Crystal	Case	Method	Remark	E − E_mono [meV per formula unit]
Si-doped antipolar orthorhombic Pbca ZrO2 with 12.5% of the cation sites occupied by Si	stress-free, Zr28Si4O64 SQS supercell, one configuration	DFT-LDA	not checked against measurements; the monoclinic phase is strongly distorted; a more distorted form of the stress-free monoclinic phase is lower	65.6
gallium and niobium co-doped ZrO2, antipolar orthorhombic phase (Pbca), at 12.5% and 12.5% of cation sites, respectively	stress-free, Zr24Ga4Nb4O64 SQS supercell, one configuration	HSE06 on r2SCAN+rVV10 geometries	not checked against measurements	95.0
antipolar orthorhombic (Pbca) ZrO2 with Si on 18.8% of the cation sites	stress-free, one quasi-random Zr26Si6O64 cell	HSE06 on r2SCAN+rVV10 geometries	not checked against measurements; the monoclinic phase is strongly distorted; a more distorted form of the stress-free monoclinic phase is lower	156.1